formula & space group & method & remark & result \\
\hline
Mo2WSi6 & C222 & HSE06 & - & calculated band gap 0.39 eV \\
Ga2SbTe4 & I4/m & r2SCAN & - & electronic density of states near the Fermi level (within about 0.4 eV) 0.519 states/eV per atom; maximum zone-centre phonon frequency ω$_{max}$ of the modelled cell 224.6 cm⁻¹ \\
B$_3$As$_2$Sb & Imm2, orthorhombic & PBEsol & doubtful & static k value 10.9 \\
Ga4BAs3Sb2 & Cm & HSE06 & - & m$_e$* 0.21 mₑ \\